a Si vacancy near the interface of Si4O5N2 on Si(001), 5.0 Å into the Si from interface 2, at a site bonded to 4 Si by HISS (remark: one site in one model; one charge is only metastable; the same calculation in HSE06 missed its lab check) → thermodynamic transition level ε(+2/+1) relative to the Si valence band maximum -0.05 eV
O vacancy with added 2 H near the interface of HfO2 on Si(001), 0.3 Å into the amorphous HfO2 from interface 1, the upper (001) face of Si against HfO2 by TASK (remark: one site in one model; the passivant doesn't stay bonded at the defect; its depth differs with its charge; the same calculation in HSE06 missed its lab check) → thermodynamic transition level ε(+2/0) relative to the Si valence band maximum 0.34 eV
regular Si-Si bond with added H near the interface of nitrided SiO2 on Si(001), located in Si, interface 1 at a distance of 1.2 Å by r2SCAN meta-GGA (remark: one site in one model; the same calculation in HSE06 missed its lab check) → thermodynamic transition level ε(+1/-1) relative to the Si valence band maximum 0.58 eV
threefold-coordinated Si defect (bonded to three Si) to which Cl is added, near the interface of Al₂O₃ on (001)-oriented Si, 0.9 Å into the silicon from its upper (001) interface with Al₂O₃ (interface 1) by HSE06 hybrid DFT (remark: one site in one model; one charge is only metastable; a lower structure may be missing; the passivant also bonds to other atoms; this method missed its lab check) → thermodynamic transition level ε(0/-1) relative to the Si valence band maximum 1.48 eV
O vacancy near the interface of HfO₂/SiO₂ on the Si(110) substrate, first SiO₂/a-HfO₂ interface (no. 2), 0.9 Å inside the HfO₂, site coordination 3 Hf by r2SCAN meta-GGA (remark: one site in one model; a metastable level in HSE06; the same calculation in HSE06 missed its lab check) → thermodynamic transition level ε(+1/0) relative to the Si valence band maximum 0.44 eV
interstitial H near the interface of Si3N4 on Si(001), 1.0 Å into the Si from interface 1, bonded to 1 N at charge +1, bonded to 1 Si at charge -1 by HSE06 hybrid DFT (remark: one site in one model; this method missed its lab check) → thermodynamic transition level ε(+1/-1) relative to the Si valence band maximum 0.84 eV, (+1/-1) charge transition level below the CBM of Si 0.29 eV, Fermi level above the amorphous Si₃N₄ VBM at which charge states +1 and -1 have equal formation energy 2.35 eV, depth of the (+1/-1) defect level below the conduction band edge of amorphous Si₃N₄ 2.09 eV
interstitial H near the interfaces of the Hf₀.₅Zr₀.₅O₂/SiO₂ stack on Si(001), d = 1.0 Å into Si from interface 1, upper SiO₂/Si(001) face, 2-fold Si coordination for q = +1, 1-fold for q = -1 by TASK (remark: one site in one model; not converged with the cell's size; its depth differs with its charge; the same calculation in HSE06 missed its lab check) → thermodynamic transition level ε(+1/-1) relative to the Si valence band maximum 0.47 eV
near-interfacial nitrogen vacancy in the Si₂N₂O/Si(001) system, Δz = 0.4 Å into Si from interface 2, site with coordination 3 (all Si) by TASK (remark: one site in one model; one charge is only metastable; the carrier is trapped on other atoms nearby; the same calculation in HSE06 missed its lab check) → thermodynamic transition level ε(+2/+1) relative to the Si valence band maximum -0.95 eV